{"formula": "Fe3SiTe2", "sg": "P6_3/mmc, hexagonal", "xc": "HSE06", "net moment [μB per atom]": 1.30}
{"formula": "Mn2GaLiO6", "sg": "R3, rhombohedral", "case": "spins alternating (0001) planes", "xc": "r2SCAN", "net moment [μB per atom]": 0.00}
{"formula": "GaPd2Mn", "sg": "Fm-3m, cubic", "xc": "PBEsol", "net moment [μB per atom]": 1.00}
{"formula": "Ni2Ag7", "sg": "I4/mmm, tetragonal", "case": "started as Immm", "xc": "PBEsol", "net moment [μB per atom]": 0.10}
{"formula": "Pd2MnMg", "sg": "R-3m, rhombohedral", "xc": "HSE06", "net moment [μB per atom]": 0.00}
{"formula": "Ni4PtCo4", "sg": "I4/mmm, tetragonal", "case": "+1.2% uniaxial strain along [100]", "xc": "r2SCAN", "net moment [μB per atom]": 1.18}
{"formula": "In5Al3Pd2Ce", "sg": "Cm, monoclinic", "case": "+1.5% biaxial strain in the (100) plane", "xc": "HSE06", "net moment [μB per atom]": 0.09}
{"formula": "manganese aluminum", "sg": "Pm-3m, cubic", "case": "+1% biaxial strain in the (110) plane, other dimensions held", "xc": "LDA", "net moment [μB per atom]": 0.96}
{"formula": "Mn4CrNb5", "sg": "P4/mmm, tetragonal", "xc": "PBEsol", "net moment [μB per atom]": 0.03}
{"formula": "Cr3TaS8", "sg": "R-3m, rhombohedral", "case": "spins up-up-down", "xc": "PBEsol+SOC", "net moment [μB per atom]": 0.17}
{"formula": "NbCo2Al", "sg": "Fm-3m", "case": "on the lattice of NbIr2Al", "xc": "HSE06", "net moment [μB per atom]": 0.60, "lab value": "unstrained NbCo2Al (Fm-3m): saturation moment per atom = 0.338 μB (at 4.2 or 5 K)"}
{"formula": "Cu4P2O9", "sg": "Pnma", "case": "on the lattice of Ni4P2O9", "xc": "PBEsol+U", "net moment [μB per atom]": 0.27}
{"formula": "FeHfBC", "sg": "P4/nmm, tetragonal", "case": "+1.5% biaxial strain in the (001) plane", "xc": "OFR2", "remark": "not the ground state", "net moment [μB per atom]": 0.30}
{"formula": "Pd3Cr", "sg": "I4/mmm, tetragonal", "case": "at 7.5 GPa", "xc": "PBEsol", "net moment [μB per atom]": 0.62}
{"formula": "Ag4Fe2Sn2Se7S", "sg": "Pm", "case": "at 2 GPa", "xc": "HSE12s", "net moment [μB per atom]": 0.00}
{"formula": "AlGa2Co6", "sg": "C2/m, monoclinic", "xc": "HSEsol", "net moment [μB per atom]": 1.14}
{"formula": "TiCo", "sg": "Pm-3m", "xc": "BEEF-vdW", "remark": "doubtful", "net moment [μB per atom]": 0.44}
{"formula": "Mo2Y2O7 pyrochlore", "case": "+1.6% uniaxial strain along [001], other dimensions held", "xc": "PBEsol", "net moment [μB per atom]": 0.36}
{"formula": "InAl2GaCo3", "sg": "C2/m, monoclinic", "case": "-3% biaxial strain in the (001) plane", "xc": "r2SCAN", "net moment [μB per atom]": 0.17}
{"formula": "Ni4Pt3Co", "sg": "Imm2, orthorhombic", "xc": "HSE06", "net moment [μB per atom]": 0.86}
{"formula": "VBiCl6", "sg": "R-3, rhombohedral", "case": "+2% uniaxial strain along [0001]", "xc": "BEEF-vdW", "net moment [μB per atom]": 0.25}
{"formula": "Fe2WCSn", "sg": "P4/mmm", "case": "on the lattice of Fe2CrCSn", "xc": "WC", "net moment [μB per atom]": 0.65}
{"formula": "GaNi6Mn", "sg": "P-6m2, hexagonal", "xc": "r2SCAN", "net moment [μB per atom]": 0.85}
{"formula": "BaCo2Ge", "sg": "P63/mmc", "case": "at 3 GPa", "xc": "PBEsol+SOC", "remark": "doubtful", "net moment [μB per atom]": 0.33}